Computed values

r2SCAN meta-GGA predicts that CsAlBP₂O₈(OH) (P2₁/c) has a r2SCAN band gap before spin-orbit correction of 6.04 eV.